Simulation summary

A neutral Ga vacancy (4-fold site) in Sr2Au4InGa3 (P-4m2) (30-atom cell) was studied in DFT (r2SCAN), where its electronic DOS in a window of about ±0.4 eV centered on the Fermi energy equals 0.440 states/eV per atom.
Within optB86b-vdW, iridium nickel germanide (IrNiGe2) (Pmc2_1) is found to have an electronic DOS in a window of about ±0.2 eV centered on the Fermi energy of 0.317 states/eV per atom.
U2Ni2In (P4/mbm) was studied in DFT (r2SCAN), where its total magnetic moment per atom equals 0.92 μ_B/atom.
Within HISS+SOC, HgZn2S2Se (11-20) (P3m1) (4.0 Å film) is found to have a calculated min. direct gap of 3.366 eV.
Within SCAN, Nb2TiVS5O3 (Cm) is found to have a total magnetic moment per atom of 0.18 μ_B/atom.
Within DFT (r2SCAN), Cu replacing Si (Cu_Si) (6-fold site) in zirconium nickel silicide (Zr2Ni12Si7) (P-3) (1 in 14) is found to have a substitution energy E_sub of 1.63 eV.
Within DFT (PBEsol), Ti6CSb2 (111) (Fm-3m) (4.8 Å film) is found to have an electronic DOS in a window of about ±0.2 eV centered on the Fermi energy of 1.301 states/eV per atom.
The (010) surface of titanium tantalum nitride (Ti5TaN6) (C2/m) (4.5 Å film) was studied in vdW-DF-cx, where its electronic DOS in a window of about ±0.2 eV centered on the Fermi energy equals 0.584 states/eV per atom.
Within DFT (r2SCAN), the (100) surface of ScZn2Ga2 intermetallic (I4/mmm) (7.8 Å film) is found to have a vacuum work function of 4.33 eV.
CsBC2F8 (010) (P2_1/m) (3.8 Å film) was studied in DFT (PBEsol), where its surface energy equals 0.08 J/m^2.
Br replacing Se (Br_Se) (site 3 of 4) in magnesium lead selenide (MgPb2Se3) (P-3m1) (1 in 18) was studied in r²SCAN+rVV10, where its substitution energy E_sub equals 0.02 eV.
Br substituting for Ge in half-Heusler TiPtGe (F-43m) (1 in 8) was studied in optB86b-vdW (remark: doubtful: it includes the strain energy of another functional's geometry), where its substitution energy E_sub equals 3.19 eV.
Ti5Co6Cu intermetallic (C2/m) was studied in DFT-LDA, where its electronic DOS in a window of about ±0.4 eV centered on the Fermi energy equals 0.936 states/eV per atom.
lithium manganese zirconium sulfide (LiMnZrS4) (Imma) was studied in PBEsol+DMFT, where its largest screened d-shell local moment in the paramagnetic phase equals 4.052 Bohr magnetons and its max. instantaneous d moment equals 4.168 Bohr magnetons.
Within MACE-MPA-0 (machine-learned potential), CoPt3Ni2Cu2Al8 (I4mm) is found to have a B_0 of 153 GPa.
Ba replacing La (Ba_La) in lanthanum palladium phosphide (LaPdP) (P6_3/mmc) (1 in 8) was studied in HSE12s (remark: doubtful), where its electronic DOS in a window of about ±0.4 eV centered on the Fermi energy equals 0.136 states/eV per atom.
Within hybrid DFT (HSE06), a 2D sheet of MnGeTe3 (R-3) (2 layers) is found to have a vacuum work function of 5.34 eV.
A (010) film of Sc2PtPdGa4 (about 8 Å thick (on the ordered crystal's own axes), with Al for the outermost Ga) was studied in HISS, where its vacuum work function equals 4.47 eV.
Within DFT (r2SCAN), a neutral Nb vacancy (V_Nb) in barium gallium niobium oxide (Ba2GaNbO6) (P4/mmm) (40-atom cell) is found to have an average nearest-neighbor outward relaxation at the defect site of 0.225 Å and a largest displacement magnitude among host-lattice atoms of 0.441 Å.
A neutral Ag vacancy (V_Ag) (site 3 of 4) in Ag7Al intermetallic (P-1) (24-atom cell, Ag-rich) was studied in hybrid DFT (HSE06) (remark: doubtful: it includes the strain energy of another functional's geometry), where its defect formation energy equals 0.73 eV.
Within DFT (PBEsol), In4AlGa7P6As6 (P1) is found to have an electron effective mass m* of 0.07 m_0.
Within r²SCAN+rVV10+SOC, the (100) surface of LaGaAl3 intermetallic (I4mm) (8.5 Å film) (remark: doubtful: it includes the strain energy of another functional's geometry) is found to have a surface energy of 1.12 J/m^2.
Within DFT-LDA, a neutral Cu vacancy (next to 4 Ag and 8 Cu) in AgCu3 (P4/mmm) (32-atom cell, Cu-rich) (remark: doubtful: it includes the strain energy of another functional's geometry) is found to have a defect formation energy of 1.41 eV.
Within TM, PbSnSeTe (R-3m) is found to have a calculated ε(lowest unoccupied) − ε(highest occupied) of 0.181 eV.